Simulation summary

When CH$_3$CHC* → CH$_2$CHC* + H* on Mo(321) is calculated with harmonic transition-state theory on rev-vdW-DF2 (remark: this method missed its lab check on barriers), the base-10 logarithm of the forward reaction rate constant in s⁻¹ at 200 °C is 11.9, the base-10 logarithm of the forward reaction rate constant in s⁻¹ at 300 °C is 12.1, the base-10 logarithm of the forward reaction rate constant in s⁻¹ at 400 °C is 12.2 and the 300 °C reverse rate constant per site at unit coverages, log10(k/s⁻¹) is 4.1.
We ran harmonic transition-state theory on RPBE//rev-vdW-DF2 on the reaction Ru(CH3C(O)CHC(CH2)O)(acac)(CO)2* → Ru(acac)(CO)2* + CH3C(O)CHC(CH2)O* on Ru(10-11) (acac: acetylacetonate) (remark: close to its periodic image, so may depend on the cell's size) and found that its base-10 logarithm of the forward reaction rate constant in s⁻¹ at 200 °C is 0.0, its base-10 logarithm of the forward reaction rate constant in s⁻¹ at 300 °C is 2.0, its base-10 logarithm of the forward reaction rate constant in s⁻¹ at 400 °C is 3.4 and its 300 °C reverse rate constant per site at unit coverages, log10(k/s⁻¹) is -4.0.